DFT results

| compound | space group | functional | remark | volume [Å³ per atom] |
|---|---|---|---|---|
| tetragonal BaCaMnCoO<sub>5</sub> | #139 | DFT-PBEsol | doubtful | 11.7 |
| Sc3C | Immm | hybrid DFT (HSE06) | - | 19.6 |
| orthorhombic TiAl<sub>3</sub>Co<sub>2</sub>Cu<sub>4</sub> | #38 | MACE-MPA-0 (machine-learned potential) | - | 12.5 |
| hexagonal ErAgSi | #189 | DFT (r2SCAN) | - | 19.5 |
| tetragonal Ti<sub>2</sub>WSi<sub>2</sub> | #127 | hybrid DFT (HSE06) | - | 14.5 |
| hexagonal Hf<sub>4</sub>SbAsP<sub>2</sub> | #187 | DFT-PBEsol | - | 19.1 |
| monoclinic Ti<sub>3</sub>Sn<sub>2</sub>N<sub>5</sub> | #12 | DFT-PBEsol | - | 11.9 |
| EuCd2Sb2 | P-3m1 | DFT (r2SCAN) | - | 29.9 |
| GaBN2 | P-4m2 | DFT (r2SCAN) | - | 8.4 |
| rhombohedral CsO<sub>3</sub>Br | #160 | MACE-MPA-0 (machine-learned potential) | - | 22.4 |
| Nb3WPt2Al6 | R3m | DFT (r2SCAN) | - | 15.4 |
| monoclinic Co<sub>4</sub>AsP<sub>3</sub>S<sub>4</sub> | #8 | DFT-PBEsol | - | 13.3 |
| tetragonal TiPd<sub>2</sub>Sn | #139 | DFT-PBEsol | - | 16.2 |
| Ge3Sn3Si2 | Cm | DFT-PBEsol | - | 26.1 |
| tetragonal Ni<sub>8</sub>P | #139 | DFT-PBEsol | - | 10.3 |
| monoclinic TaMoS<sub>2</sub>Te<sub>2</sub> | #6 | rVV10 | - | 23.6 |
| TiPtO4 | I41md | MACE-MPA-0+D3(BJ) (machine-learned potential) | - | 10.9 |
| Mg3La4Ge | P4/mmm | SG4 | - | 28.7 |
| tetragonal RuCu<sub>4</sub>Ni<sub>4</sub> | #139 | hybrid DFT (HSE06) | - | 12.0 |
| tetragonal Ag<sub>2</sub>Fe<sub>2</sub>Rh<sub>8</sub>AlGa<sub>3</sub> | #139 | DFT-PBEsol | - | 13.7 |
| tetragonal Ni<sub>2</sub>AgSi | #123 | DFT-PBEsol | - | 12.1 |
| Yb2Sb4O8BrCl | I4/mmm | SevenNet-0 (machine-learned potential) | - | 15.8 |
| cubic RuZn<sub>6</sub> | #225 | PET-OMat-S (machine-learned potential) | - | 15.5 |
| TaNi2Al2Ge | I4/mmm | hybrid DFT (HSE06) | - | 13.3 |
| tetragonal Hf<sub>4</sub>ZrC<sub>5</sub> | #87 | DFT (r2SCAN) | - | 12.6 |
| hexagonal Au<sub>3</sub>Cu<sub>2</sub>Zn<sub>3</sub> | #189 | DFT (r2SCAN) | - | 15.3 |
| Sr2ScCuO6 | Fm-3m | LDA+U | - | 11.5 |
| monoclinic HfWO<sub>4</sub> | #12 | DFT-PBEsol | - | 13.3 |
| B2 DyAl | - | MACE-MPA-0 (machine-learned potential) | - | 23.6 |
| tetragonal Y<sub>4</sub>Cu<sub>3</sub>Zn | #123 | MACE-MPA-0 (machine-learned potential) | - | 21.7 |
| tetragonal Cu<sub>2</sub>Sb<sub>2</sub>O<sub>2</sub>SSe | #99 | DFT-PBEsol | - | 15.4 |
| orthorhombic Ni<sub>3</sub>Cu<sub>2</sub>Ga | #65 | DFT-PBEsol | - | 11.1 |